Simulation summary

[r²SCAN+rVV10 on rev-vdW-DF2 geometries] clean Ni(111), ordered monolayer of the sulfonic acid C6H6O3S (R-SO3H → RSO3* + ½ H2, R = phenyl), surface density 3.85 molecules per nm², 2 in each cell (remark: not checked against measurements; uncertain by about 0.2 μB): coating-induced spin moment change of the ferromagnetic slab = 0.2 μB per molecule